Simulation summary

r²SCAN + T-matrix and Boltzmann transport gives selenium replacing carbon (SeC) in 4H-SiC (4H, hex. C site, net charge +2, 1E+20 defects/cc, excl. free-carrier scattering, orientation avg.) (remark: this method missed its lab check on dopants that give free carriers; the defect's scattering is probably a little low) a lattice thermal conductivity at 300 K (free paths limited by boundaries to 20 nm) of 24.3 W/(m K), a lattice thermal conductivity at 300 K (free paths limited by boundaries to 100 nm) of 49.9 W/(m K) and a lattice thermal conductivity at 300 K (free paths limited by boundaries to 1000 nm) of 85.4 W/(m K).
HSE06 (partly with r²SCAN force constants) + T-matrix and Boltzmann transport predicts that interstitial Li in beta-Ga2O3 (C2/m) (charge +1, no free-carrier scattering, averaged over directions) (remark: the same calculation in r2SCAN missed its lab check on dopants that give free carriers; the defect's scattering is probably a little low) has a lattice thermal conductivity at 300 K (1e17 defects/cm³) of 16.2 W/(m K), a lattice thermal conductivity at 300 K (1e18 defects/cm³) of 16.2 W/(m K), a lattice thermal conductivity at 300 K (1e19 defects/cm³) of 16.0 W/(m K), a lattice thermal conductivity at 300 K (1e20 defects/cm³) of 14.5 W/(m K) and a lattice thermal conductivity at 300 K (1e21 defects/cm³) of 9.64 W/(m K).